- GaAs (F-43m), P on Ga's site at the As core of the 30° Shockley partial, Burgers vector 1/6⟨112⟩, line along ⟨110⟩, glide plane (111), core structure: glide set, with its core atoms paired along the line, one defect per 16.0 Å of line: r2SCAN (remark: this method missed its lab check in Si) binding energy to the dislocation (positive if they attract, Fermi level at mid-gap, charge 0 at the core and +2 in the bulk) 0.87 eV, binding energy to the dislocation (positive if they attract, charge +2) 0.10 eV, binding energy to the dislocation (positive if they attract, charge +1) 0.34 eV, binding energy to the dislocation (positive if they attract, charge 0) 1.10 eV
- B-doped silica glass with B/Si = 4/15 (simulated as Si₃₀B₈O₇₂), reaction Si-O + HCl → Si-Cl + H-O of one molecule with one Si-O bond, at one 1.62 Å bond picked as typical, with the attacked Si bonded to 4 O, and the leaving O to 2 Si at an angle of 151° to the bond: transition-state theory on r2SCAN+rVV10 (remark: not checked against measurements; the glass is a bond-switching model; rough, as the saddle's unstable mode wasn't resolved; no tunnelling or back reaction) log10 of the prefactor in s⁻¹ (including the zero-point term, 900 °C) 10.9
- amorphous indium-gallium oxide (3:1 In:Ga), O atom (bonded to 4 In; 3.73 Å from the defect) at interstitial H (charge -1; as a hydroxyl; nearest metals Ga at 2.3 Å, In at 2.7 Å, In at 2.8 Å, In at 2.9 Å and In at 3.1 Å): r2SCAN (remark: such values missed their lab check; a learned potential made the glass; metals trap two of the electrons, and in HSE06 such forms are almost never as stable as charge +1; includes a lasting rearrangement of the glass) quadrupole coupling C_Q of ¹⁷O 1.43 MHz, field-gradient asymmetry η 0.38
- aqueous cleavage of the Si-O bond of Si-OH at a corner of the cube Si8O12, whose other corners bear H (a cluster model of SiO2) by OH⁻, 3 further explicit waters, etchant at 1 mol/L, associative path: r2SCAN-D4/SMD//B3LYP-D4 (remark: this method missed its lab check; the change with temperature is unreliable) log10 of the Eyring rate per bond in s⁻¹ (80 °C, 1 mol/L of etchant) 3.2
- amorphous gallium-zinc oxide (1:5 Ga:Zn), O atom (bonded to 4 Zn; 3.32 Å from the defect) at an O vacancy (charge +2; the missing O was bonded to 1 Ga and 2 Zn; nearest metals Ga at 2.4 Å, Zn at 2.7 Å, Zn at 2.7 Å, Zn at 2.7 Å and Zn at 2.8 Å): r2SCAN (remark: not checked against measurements; a learned potential made the glass; without the cell's charged background, about 0.2 eV higher per unit of positive charge; with the core hole its sign may differ) initial-state O 1s binding-energy shift (relative to its element's mean in the defect-free film) -0.23 eV, initial-state O 1s binding-energy shift (relative to the same atom without the defect) -0.16 eV
- MoCl₅ on a suspended single layer of WS₂, coverage 0.72 per nm², intact: HSE06-D3//r2SCAN+rVV10 (remark: not checked against measurements; the gap nearly closes, so it's sensitive to the cell and method) adsorption energy (negative if bound) -0.84 eV
- lone Ag adatom on 3% biaxially compressed Ta(110): PBEsol (remark: the same calculation in r2SCAN+rVV10 missed its lab check on metal adatoms) adsorption energy from the free atom (negative if bound) -3.386 eV
- protolytic elimination of HCl from GeCl₂F₂ + HF to form GeClF₃ in the gas phase: transition-state theory with Eckart tunneling on r2SCAN-D4//ωB97X-D3(BJ) (remark: the same calculation in ωB97M-V missed its lab check on rates) log10 of the rate constant in cm³ molecule⁻¹ s⁻¹ (100 °C, high-pressure limit) -23.7, log10 of the rate constant in cm³ molecule⁻¹ s⁻¹ (200 °C, high-pressure limit) -21.5, log10 of the rate constant in cm³ molecule⁻¹ s⁻¹ (300 °C, high-pressure limit) -20.0, log10 of the rate constant in cm³ molecule⁻¹ s⁻¹ (400 °C, high-pressure limit) -18.9